Computed values

amorphous multicomponent oxide with In, Ga and Zn cations in a mole ratio of 2:1:3, O atom (neighbours Ga at 1.92 Å (which has 4 O), In at 2.24 Å (5 O), In at 2.24 Å (6 O), In at 2.27 Å (6 O); 1.68 Å from the defect) at an O vacancy with one H 3.7 Å away (charge +1; as H on metal; the missing O was bonded to 3 In and 2 Zn; the metals nearest to the vacant site are Zn at 2.2 Å, In at 2.2 Å, In at 2.3 Å, In at 2.5 Å and Zn at 2.5 Å) | LAK on r²SCAN geometries (remark: such values missed their lab check; a learned potential made the glass) | quadrupole coupling C_Q of ¹⁷O 2.58 MHz | field-gradient asymmetry η 0.78